Computed values

PET-OMat-S (machine-learned potential) gives Co1 Mn1 Ni2 (Pmmm, no. 47) (+1.5% biaxial strain in the (010) plane, other dimensions held) a strain-induced change in total energy of 5.341 meV/atom and a direction-averaged in-plane stress σip (positive for tension) of 4.784 GPa.
MACE-MPA-0+D3(BJ) (machine-learned potential) gives Al3 Ga1 O8 Zn2 (Cm, no. 8) (+0.75% biaxial strain in the (001) plane) a strain-induced change in total energy of 0.889 meV/atom and a direction-averaged in-plane stress σip (positive for tension) of 1.860 GPa.
SevenNet-l3i5 (machine-learned potential) predicts that Ag2 Cu2 O1 S1 (Cmm2, no. 35) (-3% uniaxial strain along [100], other dimensions held) (remark: doubtful: it relaxed to a cell whose proportions differ from the given one's by over 8%) has a strain-induced change in total energy of 2.870 meV/atom and a uniaxial stress (+ tensile, − compressive) of -1.758 GPa.
PET-OMat-S (machine-learned potential) predicts that N2 W1 Zr1 (P-6, no. 174) (-2% biaxial strain in the (0001) plane) has a strain-induced change in total energy of 17.28 meV/atom and a direction-averaged in-plane stress σip (positive for tension) of -11.87 GPa.
PBE gives MgZnSSe (P3m1) (+3% biaxial strain in the (0001) plane) a strain-induced change in total energy of 11.90 meV/atom and a direction-averaged in-plane stress σip (positive for tension) of 2.678 GPa.
PET-MAD-S 1.6 (machine-learned potential) gives Ir1 Mo1 Si4 Ti2 (Pm, no. 6) (-1.5% biaxial strain in the (001) plane) a strain-induced change in total energy of 4.416 meV/atom and a direction-averaged in-plane stress σip (positive for tension) of -3.401 GPa.
Stillinger-Weber (force field) predicts that Cd2 Hg1 S2 Se1 (P3m1, no. 156) (+3% shear strain between [0001] and [11-20]) has a strain-induced change in total energy of 2.111 meV/atom and a tangential stress of 0.868 GPa.
GFN1-xTB (tight binding) predicts that Ga3AlAs4 (Cm) (+3% uniaxial strain along [001]) has a strain-induced change in total energy of 4.168 meV/atom and a uniaxial stress (+ tensile, − compressive) of 1.955 GPa.
PBEsol gives Ba1 O6 Sr1 Ti1 Zr1 (Pmm2, no. 25) (-2.4% uniaxial strain along [001]) a strain-induced change in total energy of 6.122 meV/atom and a uniaxial stress (+ tensile, − compressive) of -6.210 GPa.
PBE predicts that a sheet of HfS2 (+1.5% uniaxial strain in its plane, at right angles to a shortest lattice vector) has a strain-induced change in total energy of 2.084 meV/atom and a 2D uniaxial stress σ (positive in tension) of 1.157 N/m.
PBE gives 4H-SiC (+4.5% biaxial strain in the (0001) plane, other dimensions held) a strain-induced change in total energy of 70.01 meV/atom and a direction-averaged in-plane stress σip (positive for tension) of 21.55 GPa.
PET-OMAD-S (machine-learned potential) predicts that Au1 Ir1 La2 Si2 (Imm2, no. 44) (-3% uniaxial strain along [100]) has a strain-induced change in total energy of 2.852 meV/atom and a uniaxial stress (+ tensile, − compressive) of -1.033 GPa.
PBEsol gives As2 Ga1 In1 (P3m1, no. 156) (+1.6% biaxial strain in the (0001) plane, other dimensions held) a strain-induced change in total energy of 5.660 meV/atom and a direction-averaged in-plane stress σip (positive for tension) of 2.149 GPa.
MACE-MPA-0 (machine-learned potential) predicts that hexagonal La2O3 (P-3m1, no. 164) (-0.75% uniaxial strain along [1-100]) has a strain-induced change in total energy of 0.166 meV/atom and a uniaxial stress (+ tensile, − compressive) of -0.438 GPa.
PET-OMAD-S (machine-learned potential) gives Ca5Ga2As6 (Pbam) (+1.2% biaxial strain in the (100) plane) a strain-induced change in total energy of 2.400 meV/atom and a direction-averaged in-plane stress σip (positive for tension) of 1.372 GPa.
PET-OMat-S (machine-learned potential) gives O9 Re1 W2 (P-3m1, no. 164) (-3% uniaxial strain along [11-20], other dimensions held) a strain-induced change in total energy of 16.04 meV/atom and a uniaxial stress (+ tensile, − compressive) of -12.36 GPa.